DFT results

With TASK, we obtain for In substituting for Hf near the a-HfO2/a-InGaZnO4 interface (z = 0.4 Å into a-HfO2 (z = 0 at interface 1), bonding neighbors: 6 O) (remark: one site in one model; shallow levels aren't counted; includes a wider rearrangement of the stack) a stable defect charge at E_F − E_V = 0, with E_V that of a-InGaZnO4 of 1 e and a stable charge state at the CBM of amorphous InGaZnO4 of -1 e.